orthorhombic Ce3In2 (space group #71) / PET-OMat-S (machine-learned potential) (remark: doubtful: it relaxed to a cell whose proportions differ from the given one's by over 8%) / V/N 29.5 A^3/atom